Calculated properties

* trigonal InSiTe3 (space group P-31m), platinum at the tellurium position, substituted fraction x = 1/18: B1WC calculated widest DOS gap near the Fermi level E_F 1.116 eV, calculated energy separation between the highest filled and lowest empty states 1.116 eV
* orthorhombic B3N2P (space group C222), neutral phosphorus-on-boron antisite (next to 3 N and 1 P), relative to the pure elements, supercell of 24 atoms: r2SCAN formation energy E_f 3.9 eV
* tetragonal CrBa2O3F(100) surface (space group P4/nmm), 7.9 Å thin film: PBEsol largest atomic spin magnetic moment 2.334 Bohr magnetons
* La2RhAs2 (space group P63/mmc), (11-20) surface, 8.5 Å film: r2SCAN work function 3.6 eV
* cubic Co6Sc2B (space group Fm-3m), neutral boron-on-cobalt antisite, 36 atoms per supercell: HSE06 DOS near E_F (about ±0.4 eV) 0.293 states/eV per atom, spin polarization ratio near the Fermi energy -24.92 %, total spin magnetic moment of the cell 25.69 Bohr magnetons, largest atomic spin magnetic moment 1.819 Bohr magnetons
* Ni5SiSe2, neutral Se vacancy in a sheet, 32-atom cell, from the pure elements: SCAN+rVV10 (remark: doubtful: it includes the strain energy of another functional's geometry) formation energy E_f 2.2 eV
* monoclinic Ni8Fe4Y (space group C2/m), neutral nickel vacancy (10-fold site), 26 atoms per supercell: N12 DOS near E_F (about ±0.4 eV) 1.111 states/eV per atom, spin polarization ratio near the Fermi energy -53.31 %, total spin magnetic moment of the cell 26.41 Bohr magnetons, largest atomic spin magnetic moment 2.480 Bohr magnetons
* tetragonal Pd4Mn(110) surface (space group I4/m), 8.6 Å thin film: PBEsol (remark: not the ground state) magnetization M 0.9 μB per atom
* orthorhombic MoV3 (space group Immm): PBEsol aggregate shear-wave velocity V_S 2.372 km/s, θ_D from elastic constants 335.9 K
* orthorhombic B4P3N (space group Imm2): HSE06 (remark: doubtful: it includes the strain energy of another functional's geometry) ΔE_mix vs. Fmm2 BN and Fmm2 BP 186.1 meV/atom
* In3BiTe6, neutral tellurium vacancy (site 4 of 6) in a sheet, 40 atoms per supercell: HSE06 calculated widest DOS gap near the Fermi level E_F 0.308 eV, calculated energy separation between the highest filled and lowest empty states 0.308 eV
* monoclinic CuHf2Ge(010) surface (space group P21/m), 11.2 Å thin film: PET-OMat-S (machine-learned potential) E_surf 1.8 J m-2